DFT results

monoclinic InSbS in C2/m, no. 12, O incorporated on the S sublattice, in the growth that favours it most / r²SCAN+rVV10 with HSE06 band edges / formation energy in the 0 charge state with the Fermi level at the valence band maximum: 0.78 eV / formation energy in the -1 charge state with the Fermi level at the valence band maximum: 2.29 eV / formation energy in the -2 charge state with the Fermi level at the valence band maximum: 3.61 eV
monoclinic Sb₂S₃ in C2/m, no. 12, Al incorporated on the Sb sublattice, site 4i at 0.13 0 0.49, in the growth that favours it most / r²SCAN+rVV10 with HSE06 band edges (remark: further charges may be stable) / formation energy for EF in the middle of the band gap: 0.75 eV
(101)-oriented tetragonal CaCoN surface in P4₂/mmc, no. 131, outermost layer a half layer of Co, subsurface Ca, from the bulk band edges / r2SCAN / E_vac − E_VBM: 2.6 eV
(110)-oriented cubic La₃YO₆ surface in Ia-3, no. 206, outermost layer LaO₂, subsurface Y₂O₂, from the bulk band edges / r2SCAN / E_vac − E_VBM: 4.8 eV